Computed values

NaVO(PO4) (P21/c) by r2SCAN+U => shear modulus G 60.4 GPa, modulus of elasticity 151 GPa, Poisson coefficient 0.25, D_calc 3.49 g/cm³, bulk modulus −V(∂P/∂V) 94.8 GPa, universal anisotropy index A^U 0.60
Zr6OsCl15 (#229) by r2SCAN+rVV10 => magnetic moment 0.04 μB/atom
C3H9Li2NO7S (P-1) by r2SCAN+rVV10 => energy offset between the first and second valence bands 0.03 eV
C13H32Br2N2O2 (#1) by r2SCAN+SOC => r2SCAN band gap with spin-orbit coupling 5.29 eV
KCu2TcBr8 (#2) by r2SCAN+rVV10 => m*_DOS (electrons) 5.0 m_0, conduction-band effective DOS at 300 K 2.8e+20 cm^-3, separation between the lowest conduction band and the next one of the same spin 0.78 eV, effective mass of holes 6.0 m_0, hole DOS mass mdh 6.8 m_0, VB effective density of states at 300 K 4.5e+20 cm^-3
Rh2TiS4 (#12) by r2SCAN meta-GGA => stiffness matrix element C46 -1.3 GPa
K3PuP2S8 (#14) by r2SCAN+rVV10 => K 3p orbital occupancy per atom 6.0, barycentre of the filled part of the K 3p band referenced to the valence band edge Ev -13.81 eV, Pu 6d orbital occupancy per atom 2.0, Pu 5f orbital occupancy per atom 5.3, barycentre of the filled part of the Pu 5f band referenced to the valence band edge Ev -0.72 eV, P 3p orbital occupancy per atom 2.8
C9H15N5O3 (P-1) by r2SCAN+rVV10 => mean atomic volume 7.9 Å³ per atom